DFT results

triclinic Mo₈NbW (P-1, triclinic), lattice parameters set to Mo₈CrW values by DFT-PBEsol -> DOS within ~0.2 eV of E_F 0.528 states/eV per atom
Na2TaBiO6 (R3), at 8 GPa by DFT-r2SCAN -> ΔV/V_0 -5.019 %